DFT results

PBEsol predicts that the point defect N$_{B}$ in Co$_2$B (I4/mcm) (on 1 of 8 sublattice sites) has an electronic DOS in a window of about ±0.4 eV centered on the Fermi energy of 1.031 states/eV per atom, a spin polarization near E$_F$ of -49.82 %, a total spin magnetic moment of the cell of 15.84 Bohr magnetons and a maximum spin magnetic moment on a single atom of 1.096 Bohr magnetons.
r2SCAN predicts that the point defect Cu$_{Al}$ in β-AgAlO$_2$ (on 1 of 8 sublattice sites) has a total spin magnetic moment of the cell of 2 Bohr magnetons and a maximum spin magnetic moment on a single atom of 0.910 Bohr magnetons.
HSE06 predicts that a Nb$_2$RhAl$_3$(10$\bar{1}$0) slab (P6$_3$/mmc) (9.0 Å thick layer) has an electronic DOS in a window of about ±0.2 eV centered on the Fermi energy of 0.352 states/eV per atom.
PET-OMAD-S (machine-learned potential) gives the point defect C$_{i}^{×}$ in Ir$_7$Zn (Fm$\bar{3}$m) (32-atom supercell, Ir-rich conditions) a formation enthalpy of 1.49 eV.
MACE-MPA-0 (machine-learned potential) predicts that BaGa$_3$Al (I4mm) has a lowest zone-centre optic mode frequency (negative when imaginary) of 63.79 cm⁻¹.
r2SCAN gives VIrCoAl (F$\bar{4}$3m) an electronic DOS in a window of about ±0.4 eV centered on the Fermi energy of 0.388 states/eV per atom and a maximum spin magnetic moment on a single atom of 1.582 Bohr magnetons.
HSE06 gives the point defect Ga$_{Zn}$ (site 3 of 3) in Sr$_4$PdZn$_3$ (Pmm2) (on 1 of 12 sublattice sites) (remark: doubtful: it includes the strain energy of another functional's geometry) an energy of substitution of -0.45 eV.
HSE06 predicts that InFeIr$_2$O$_7$ (Imma) (remark: not the ground state; doubtful) has a maximum spin magnetic moment on a single atom of 4.175 Bohr magnetons.
PBEsol predicts that a TaIr(001) slab (Pmma) (14.4 Å thick layer) has an E$_{surf}$ of 2.76 J/m².
PBEsol gives a Mn$_3$Sn(0001) slab (P6$_3$/mmc) (6.4 Å thick layer) a magnetic moment per atom of 1.44 μB per atom.
MS-B86bl gives the point defect Sr$_{K}$ in KYRuH$_6$ (F$\bar{4}$3m) (on 1 of 8 sublattice sites) (remark: doubtful: it includes the strain energy of another functional's geometry) an energy of substitution of -1.09 eV.
PET-OMat-S (machine-learned potential) gives ZnIn2Se3S (Cm) a polycrystalline shear modulus in the Voigt-Reuss-Hill approximation of 19.34 GPa, an aggregate Young's modulus Y (VRH) of 49.19 GPa, a max. Γ phonon freq. (computed cell) of 283.3 cm⁻¹, an excess enthalpy over a mechanical mixture of P$\bar{4}$2m ZnIn$_2$Se$_4$ and P$\bar{4}$2m ZnIn$_2$S$_4$ of 1.742 meV atom⁻¹, a ν$_{VRH}$ of 0.272 and a polycrystalline longitudinal sound velocity of 3.559 km s⁻¹.
SOGGA11 gives Rb$_3$Ag$_3$SbSe$_8$ (P1) (pair in the middle configuration) (remark: doubtful: it includes the strain energy of another functional's geometry) a pair interaction energy (negative = attractive) of -0.384 eV.
WC predicts that a PBr$_5$(010) slab (Pbcm) (8.8 Å thick layer) has an electron affinity χ of 3.93 eV.
HSE12s gives FeCo$_5$ (P$\bar{3}$m1) a theoretical VBM–CBM gap of 0.00 eV.
HISS predicts that the (11-20) surface of Ta4SnC2As (P-6m2) (8.1 Å film) (remark: doubtful: it includes the strain energy of another functional's geometry) has an E$_{surf}$ of 2.42 J/m².
r2SCAN predicts that the point defect V$_{Se}^{×}$ in a sheet of PtPd$_2$Te$_3$Se$_3$ (36-atom cell, chemical potentials of the pure elements) has a formation enthalpy of 1.26 eV.
PBEsol predicts that the point defect Pd$_{i}^{×}$ in PtPdTeSe$_3$ (Pc) (24 atoms/cell) has a displacement d$_{max}$ of the most displaced host atom of 0.408 angstrom.
r2SCAN gives the point defect V$_{Mg}^{×}$ (site 2 of 3) in Mg$_5$MnS$_6$ (C2/m) (36-atom cell, chemical potentials of the pure elements) a formation enthalpy of 4.13 eV.
r2SCAN predicts that the point defect Hf$_{Pd}^{×}$ (site 3 of 4) in LaHf$_2$Pd$_9$ (P4/mmm) (24 atoms/cell) has an electronic DOS in a window of about ±0.4 eV centered on the Fermi energy of 0.407 states/eV per atom.
WC gives a thin film exposing the (11$\bar{2}$0) face of VTlF$_2$ (slab thickness of about 10 Å, indexed in the ordered cell, Tl atoms nearest the surface replaced with In) a WF of 2.97 eV.
HSE06 predicts that Au4Cu4Ge (I4/mmm) has an electronic DOS in a window of about ±0.2 eV centered on the Fermi energy of 0.237 states/eV per atom.
r2SCAN gives MgB$_2$S$_4$ (I4/m) a lattice parameter a of 6.862 angstrom and a unit-cell edge length c of 5.194 angstrom.
BLYP gives the point defect V$_{Sn}^{×}$ in TiNb$_2$Sn (P4$_2$/mmc) (32-atom cell, chemical potentials of the pure elements) (remark: doubtful: it includes the strain energy of another functional's geometry) a formation enthalpy of 2.55 eV.